Simulation summary

Task: estimate the ωB97M-V//r²SCAN+rVV10 result for the reaction Hf(MeCp)2Me(OMe) → Hf(MeCp)2(OMe)* + Me* (Hf(MeCp)2Me(OMe) = methoxo(methyl)bis(methylcyclopentadienyl)hafnium) on Al2O3 (amorphous, 7.2 surface F per nm²) (lateral cell area: 2.22 nm²) (remark: not checked against measurements; a structure isn't fully relaxed; one patch of a glass that a learned potential made; the slab has a lower form).
Answer: adsorbed-product state energy with respect to the isolated reactants -1.42 eV

Task: estimate the optB88-vdW//r²SCAN+rVV10 result for the reaction [C7H8N]* + MoO2Cl2 → Cl* + [C7H8N]MoO2Cl at a full inhibitor layer of p-toluidine (bound by toluidine → C7H8N* + ½ H2; 5.6 per nm²), less one molecule per cell, on bare TiN(100) slab (lateral cell area: 1.78 nm²) (remark: not checked against measurements; in the adsorbed product the ligand only bridges to the surface).
Answer: adsorbed-product state energy with respect to the isolated reactants -1.14 eV

Q: What does optB88-vdW//r²SCAN+rVV10 give for the reaction O-H* + HfCp(OMe)3 → O-Hf(C5H5)(OMe)2* + MeOH (HfCp(OMe)3 = (cyclopentadienyl)trimethoxohafnium) at a full inhibitor layer of acetic acid (bound by AcOH + OH* → C2H3O2* + H2O; 6.7 per nm²), less one molecule per cell, on a-HfO2 (6.7 OH/nm²) (lateral cell area: 1.19 nm²) (remark: not checked against measurements; a spectator ligand has slipped on or left its metal; one patch of a glass that a learned potential made; other bonds change too)?
A: The adsorbed-product state energy with respect to the isolated reactants is -0.62 eV.

Task: estimate the rev-vdW-DF2//r²SCAN+rVV10 result for the reaction Mo(cht)(CO)3 → Mo(cht)(CO)2* + CO* (Mo(cht)(CO)3 = tricarbonyl(cycloheptatriene)molybdenum) at a full inhibitor layer of ethanol (bound by EtOH → C2H5O* + ½ H2; 6.7 per nm²) on pristine W(110) (lateral cell area: 1.48 nm²) (remark: not checked against measurements; a spectator ligand has slipped on or left its metal; other bonds change too; the inhibitors move aside, over an unknown barrier).
Answer: adsorbed-product state energy with respect to the isolated reactants 1.03 eV

Task: estimate the HSE06-D3(BJ)//r²SCAN+rVV10 result for the reaction Mo(PhEt)2 → Mo(PhEt)* + PhEt (Mo(PhEt)2 = bis(ethylbenzene)molybdenum) on amorphous SiO2 with 4.1 F per nm² (1.45 nm² cell) (remark: not checked against measurements; a structure isn't fully relaxed; one patch of a glass that a learned potential made; the slab has a lower form).
Answer: overall reaction energy, separated reactants to separated products 2.89 eV and net reaction energy with reactants and products at infinite separation and the surface annealed 2.39 eV

Task: estimate the rev-vdW-DF2//r²SCAN+rVV10 result for the reaction MoCl5 → MoCl4* + Cl* at a full inhibitor layer of aniline (bound by aniline → C6H6N* + ½ H2; 3.9 per nm²) on pristine Cu(100) (lateral cell area: 1.01 nm²) (remark: not checked against measurements; the inhibitors move aside, over an unknown barrier).
Answer: adsorbed-product state energy with respect to the isolated reactants -1.23 eV

Task: estimate the optB88-vdW//r²SCAN+rVV10 result for the reaction Cl* + PH2(tBu) → H* + PH(tBu)Cl (PH2(tBu) = (tert-butyl)phosphine) on Cl/Si0.5Ge0.5(100)-(2×1) (two Cl per dimer, one on each atom) (lateral cell area: 1.22 nm²) (remark: not checked against measurements; one random arrangement of the alloy).
Answer: adsorbed-product state energy with respect to the isolated reactants -0.13 eV, overall reaction energy, separated reactants to separated products 0.44 eV and product desorption energy 0.57 eV

Q: What does HSE06-D3(BJ)//r²SCAN+rVV10 give for the reaction Ru(acac)2(CO)2 → Ru(acac)(CO)2* + acac* (opening one of the surface's Si-Si bonds; Ru(acac)2(CO)2 = bis(acetylacetonato)dicarbonylruthenium) on Si(100) (2×1) reconstructed surface with every dimer atom capped by one H (lateral cell area: 2.36 nm²) (remark: not checked against measurements; other bonds change too)?
A: The adsorbed-product state energy with respect to the isolated reactants is 0.19 eV.

Q: What does optB88-vdW//r²SCAN+rVV10 give for the reaction [C5H4N]H* + Hf(NMe2)4 → [C5H4N]Hf(NMe2)3* + HNMe2 (Hf(NMe2)4 = tetrakis(dimethylamido)hafnium) at a full inhibitor layer of pyridine (bound by pyridine → C5H4N* + H*; 2.0 per nm²) on amorphous MoO3 surface bearing 4.1 OH groups per square nanometer, a model of the native oxide on Mo metal (lateral cell area: 1.46 nm²) (remark: not checked against measurements; a structure isn't fully relaxed; one patch of a glass that a learned potential made)?
A: The adsorbed-product state energy with respect to the isolated reactants is -2.34 eV and the overall reaction energy, separated reactants to separated products is -1.61 eV.

Q: What does rev-vdW-DF2//r²SCAN+rVV10 give for the reaction C6H17N2Si* → CH2* + C5H15N2Si* at a full inhibitor layer of bis(dimethylamino)dimethylsilane (bound by SiMe2(NMe2)2 → SiC6H17N2* + ½ H2; 2.0 per nm²) on bare Mo(110) (1.54 nm² cell) (remark: r2SCAN+rVV10 missed its lab check on layers' densities and losses; the products may lie far above their lowest places)?
A: The reaction energy to the adsorbed products is -0.30 eV.

Q: What does rev-vdW-DF2//r²SCAN+rVV10 give for the reaction Co(iPr-amd)2 → C16H33CoN4* + H* (by C-H scission; Co(iPr-amd)2 = bis(N,N'-diisopropylacetamidinato)cobalt) on pristine Ru(0001) (lateral cell area: 1.57 nm²) (remark: not checked against measurements)?
A: The reaction energy from the separated reactants to the adsorbed products, with the surface annealed is -4.27 eV.

Q: What does rev-vdW-DF2//r²SCAN+rVV10 give for the reaction C5H13O2Si* + H* → C3H8 + C2H6O2Si* at a full inhibitor layer of trimethoxy(propyl)silane (bound by Si(nPr)(OMe)3 + H* → SiC5H13O2* + CH4O; 2.0 per nm²) on amorphous WO3 with 4.1 OH per nm² (a model of tungsten's native oxide) (1.46 nm² cell) (remark: r2SCAN+rVV10 missed its lab check on layers' densities and losses; one patch of a glass that a learned potential made)?
A: The reaction energy to the adsorbed products is 1.61 eV.